PBEsol+U predicts that a two-dimensional structure of CrOCl (uniaxial strain εyy = -1%, y in-plane and ⊥ shortest lattice vector) has an electron affinity of 5.06 eV.

r2SCAN meta-GGA gives a sheet of SnS2 (+1.2% biaxial strain in its plane) an electron affinity of 5.21 eV.